Calculated properties

r²SCAN+rVV10 with HSE06 band edges predicts that gadolinium incorporated on the molybdenum sublattice in 3R-MoS2 [R3m] (remark: this method missed its lab check) has a highest thermodynamically stable charge state of 0.00 e. HSE06 gives Al on Si's site next to a vacancy of C in 4H-SiC [P63mc] (in its lowest form at each charge) (remark: the spin is unsure; not checked against measurements) a shift of the defect formation energy on -1.5% hydrostatic volume change, q = -1, Fermi level pinned at the valence band maximum of 12 meV, a shift of the defect formation energy on +1.5% hydrostatic volume change, q = -1, Fermi level pinned at the valence band maximum of -23 meV, a change in defect formation energy at -2% biaxial strain in the (001) plane for charge state -1, with the Fermi level at the VBM of -414 meV, a change in defect formation energy at +2% biaxial strain in the (001) plane for charge state -1, with the Fermi level at the VBM of 26 meV, a strain-induced shift in formation energy for the lowest-energy defect orientation, uniaxial stress along [100], -1% strain, q = -1, EF = E_VBM of -189 meV and a strain-induced shift in formation energy for the lowest-energy defect orientation, uniaxial stress along [100], +1% strain, q = -1, EF = E_VBM of -39 meV. CCSD(T) with measured sublimation enthalpies and rev-vdW-DF2's formation energy of the solid predicts that the reaction Sc(N(CH3)2)3(g) + SiH3Cl(g) → ScSi(s) + 3 CH3NCH2(g) + 5/2 H2(g) + HCl(g) has a reaction enthalpy ΔH at T = 298 K of 2.94 eV. PBEsol on HSE06 geometries gives magnesium incorporated on the indium sublattice adjacent to zirconium incorporated on the indium sublattice in bixbyite In2O3 [Ia-3] (charge +1, spin 1/2, on the In site with 6 O at a mean 2.18 Å and the In site with 6 O at a mean 2.19 Å, about C1 symmetry, nucleus: Zr with 6 O at 2.05 to 2.20 Å, part of the defect, 4.98 Å from the atom with the most spin) (remark: the isotropic part is numerically unsure by about 3 MHz; the isotropic part lacks core polarization) a ⁹¹Zr isotropic hyperfine coupling constant of -0.13 MHz.